Computed values

formula & system & functional & remark & energy of the highest occupied electronic state in the slab's upper half, with the vacuum level at zero [eV] & LUMO energy of the top half of the slab with respect to the vacuum level [eV] \\
\hline
SrO-terminated, hydroxylated and reconstructed tetragonal SrTiO$_3$(001) surface with two-Sr-bridging OH and lattice OH, after uptake of 3.3 HCl per nm² & 1.21 nm^2 surface supercell & HSE06//r2SCAN+rVV10 & a rebuilt layer, which a real surface needn't reach & -7.06 & -3.33 \\
O/GaAs(110) with 8.9 O atoms nm⁻² adsorbed on the originally clean surface & 1.35 nm^2 surface supercell & r2SCAN+rVV10 & a rebuilt layer, which a real surface needn't reach; this method missed its lab check on level shifts & -5.72 & -3.93 \\
29.8 H/nm² adsorbed on the initially bare 4H-SiC (11$\bar{2}$0) surface & 1.07 nm^2 surface supercell & HSE06//r2SCAN+rVV10 & a rebuilt layer, which a real surface needn't reach; r2SCAN+rVV10 missed its lab check on level shifts & -6.25 & -2.10 \\
hydroxylated cubic bixbyite Y$_2$O$_3$(111) (initial bridging OH density 3.1 nm⁻²) at an adsorbed HCl coverage of 4.1 nm⁻² & 1.94 nm^2 surface supercell & r2SCAN+rVV10 & a rebuilt layer, which a real surface needn't reach & -6.13 & -1.90 \\
initially bare m-WO$_3$(001) after substitution of 1.8 O/nm² by 2 F per O removed & 1.08 nm^2 surface supercell & r2SCAN+rVV10 & - & -8.94 & -6.91 \\
initially clean Si(111)-(2×2) adatom–rest-atom surface after adsorption of 11.7 F atoms per nm² & 1.53 nm^2 surface supercell & HSE06//r2SCAN+rVV10 & a rebuilt layer, which a real surface needn't reach; r2SCAN+rVV10 missed its lab check on level shifts & -7.07 & -5.44 \\
Ge(110), with one H on each top Ge atom, after adsorbing 1.5 HCl per nm² & 1.36 nm² cell & r2SCAN+rVV10 & a rebuilt layer, which a real surface needn't reach; this method missed its lab check on level shifts & -4.89 & -3.77 \\
previously adsorbate-free (110) face of rutile-structure GeO$_2$ in which 2 fluorine atoms take the place of each of 8.4 oxygen atoms per nm² & 1.07 nm^2 surface supercell & r2SCAN+rVV10 & sensitive to the slab's thickness & -9.76 & -6.32 \\